Task: estimate the r2SCAN+U result for barium monouranate (space group Pbcm).
Answer: mass density 7.49 g/cm³ and decomposition energy ΔEd (compound minus competing phases) -71 meV/atom
When it is measured, the density is 7.56 g/cm³ (orthorhombic, 298 K).

Task: estimate the r2SCAN result for Li3NbO4 (space group Pmn21).
Answer: ΔEf -2.61 eV per atom

Q: What does r2SCAN give for kagome Sn2Fe3(10-11)?
A: The γ_surf is 1.06 J/m².

Task: estimate the the Boltzmann equation for a metal (on r2SCAN's electron-phonon coupling, with PBEsol's spin-orbit correction) result for BiY2S (space group R-3m) (spin-orbit: if heavy).
Answer: intrinsic (phonon-limited) resistivity ρ at 300 K 58.88 μΩ·cm, phonon-limited resistivity at 300 K along the most conductive direction (r2SCAN, with any spin-orbit correction) 52.75 μΩ·cm, resistivity anisotropy ρ_max/ρ_min (r2SCAN, with any spin-orbit correction) 1.45, electron MFP at 300 K (r²SCAN, incl. SOC correction if any) 3.7 nm, Drude momentum relaxation time of electrons at 300 K in r2SCAN, with any spin-orbit coupling correction included 6.4 fs and electrical resistivity of a square nanowire 8 nm wide at 300 K (r2SCAN, with any SOC correction) 74.2 μΩ·cm

Q: What does r2SCAN+rVV10 give for Hf3AlS6 (space group I41/amd)?
A: The spectral bandwidth of optical hyperbolicity is 0.18 eV, the CIELAB chroma is 18, the L* is 51, the a* is 18, the CIE b* is 1 and the plasma energy (minimum over polarisation directions) is 1.18 eV.

Q: What does r2SCAN give for InHf3B4 (space group P-6m2)?
A: The atomic volume is 12.9 Å3/atom.

Q: What does r2SCAN+rVV10 give for C12H9BNF5 (space group P1)?
A: The bulk modulus B is 10 GPa.

Task: estimate the r2SCAN result for In2CdPtPd2 (space group Pmc21).
Answer: net magnetic moment μ 0.00 μB/atom

Task: estimate the r2SCAN, harmonic result for Li18ZnNi3Mn4C8O24F18 (space group P-1).
Answer: r2SCAN frequency of the lowest optical mode at Γ (negative values denote imaginary frequencies) 60 cm⁻¹, maximum Γ-point phonon frequency ω_max (r²SCAN, no non-analytic term correction) 1525 cm⁻¹, lowest phonon frequency at cell-doubling wave vectors from r2SCAN (negative values denote imaginary modes) 32 cm⁻¹, r²SCAN minimum phonon frequency (negative if imaginary, otherwise set to 0) 0 cm⁻¹, highest phonon frequency calculated with r2SCAN 1551 cm⁻¹ and average phonon frequency ⟨ω⟩ calculated with r2SCAN 459 cm⁻¹

Task: estimate the rev-vdW-DF2 result for RbInTe2 (space group I4/mcm).
Answer: ΔEf -0.71 eV per atom

Task: estimate the r2SCAN result for cubic perovskite MoBaO3 (space group Pm-3m).
Answer: ΔEf -2.64 eV per atom
In experiments on it, the formation enthalpy is -289 kcal/mol (298 K).

Task: estimate the r2SCANh result for barium gallate (space group Pna21).
Answer: atomic volume 15.4 Å3/atom

Task: estimate the r2SCAN, static, by perturbation theory result for NbTlI3Br2Cl (space group P1).
Answer: largest static nonlinear optical coefficient d for parallel polarisations 166.71 pm/V and static Kurtz–Perry effective NLO coefficient dKP 86.52 pm/V

Q: What does r2SCAN give for Nb2AlGdO6(111) (space group C2/m)?
A: The γ_surf is 1.80 J/m².

Q: What does r2SCAN+rVV10 give for Pt2TlBi3 (space group P-3m1)?
A: The bulk modulus B is 54 GPa.

Q: What does a learned potential, quasi-harmonic to first order, on a structure that the potential relaxed and DFT didn't give for Y8CP6 (space group Fm-3m)?
A: The average linear thermal expansion coefficient at 300 K (machine-learning potential) is 7.7 ppm/K, the linear thermal expansivity α averaged over 300–1000 K with a machine-learned force field is 8.3 ppm/K, the average Grüneisen parameter at 300 K from a machine-learning potential is 1.28, the (∂P/∂T)_V at 300 K from a machine-learned interatomic potential is 2.06 MPa/K, the MLIP-predicted coefficient of thermal expansion αa at 300 K is 7.7 ppm/K and the αb (300 K, MLIP) is 7.7 ppm/K.

Q: What does r2SCAN+U give for WV2TaLaCa3O12 (space group P21)?
A: The ΔEf is -3.08 eV per atom.

Task: estimate the r2SCAN+rVV10 result for PtBa2Te (space group Fm-3m).
Answer: ΔEf -1.28 eV per atom

Q: What does HSE06 give for Cr2Ni2Ge2O9 (space group P-3c1)?
A: The ΔEf is -1.84 eV per atom.

Task: estimate the r2SCAN result for Sc7Ge2N10 (space group P-3m1).
Answer: net magnetic moment μ 0.00 μB/atom

Task: estimate the r2SCAN result for Co17Hf2 (space group R-3m).
Answer: atomic volume 11.9 Å3/atom

Task: estimate the r2SCAN result for AlIn2AgO5 (space group P-6m2).
Answer: net magnetic moment μ 0.00 μB/atom

Task: estimate the r2SCAN+rVV10 result for Lu2PSe (space group P4/mmm).
Answer: mass density 9.01 g/cm³, decomposition energy ΔEd (compound minus competing phases) 48 meV/atom, atomisation energy per atom 5.74 eV per atom and total density of states (TDOS) at EF 0.27 per eV per atom

Q: What does r2SCAN give for PtPd3Cs2Se6 (space group R-3m) (temperature: 300, carriers: electrons, doping: 19)?
A: The AMSET electron mobility along the second-best axis at 300 K is 39 cm²/(V s), the polar optical phonon (POP) fraction of intrinsic electron scattering at 300 K is 98 %, the Fröhlich scattering rate for electrons in the pristine material at 300 K is 80.0 per ps, the μn from AMSET at 300 K and 10¹⁹ electrons/cm³ is 46 cm²/(V s), the AMSET n-type conductivity at 300 K for n = 10¹⁹ cm⁻³ is 74 S/cm and the AMSET-calculated best-axis power factor (PF) at 300 K, maximized over electron concentration is 84.8 μW/(cm K²).